DFT results

Within r2SCAN, TaNb2Pt3 (Pmma) is found to have a states at the Fermi level of 0.44 per eV per atom.

Within r²SCAN+rVV10, Ba3BiAs (Cmmm) is found to have a states at the Fermi level of 0.014 per eV per atom.

Within r2SCAN, Y2PtAu3 (Pmm2) is found to have a states at the Fermi level of 0.62 per eV per atom.

Y2Sn3 (P-1) was studied in r2SCAN, where its states at the Fermi level equals 0.47 per eV per atom.

Ag13Ga2 (P-1) was studied in r2SCAN, where its states at the Fermi level equals 0.26 per eV per atom.

CaRh3GaGe (P-6m2) was studied in r2SCAN, where its states at the Fermi level equals 0.46 per eV per atom.

Within r2SCAN, Ca4PtIn (C2/c) is found to have a states at the Fermi level of 0.62 per eV per atom.

MgTi5Co6 (Immm) was studied in r2SCAN, where its states at the Fermi level equals 0.35 per eV per atom.